When the Mg(Zr)–Ta(Zr) center in monoclinic ZrO2 (P21/c, No. 14) (charge -2, spin 1/2, about C1 symmetry, nucleus: Zr with 7 O at 2.06 to 2.28 Å, 3.45 Å from the atom with the most spin) is calculated with DD-PBE0 on HSE06 geometries (remark: not checked against measurements), the ⁹¹Zr quadrupole coupling constant C_Q is -23.3 MHz.